First-principles data

According to DFT-r2SCAN, a selenium-on-oxygen substitution (site 1 of 2) in red lead (Pb3O4) (site fraction 1/16) has a c-axis lattice parameter of 6.707 Å, an average distance from the dopant site to its 3 nearest neighbors of 2.719 Å and a volumetric strain based on volume per atom of 2.483 %.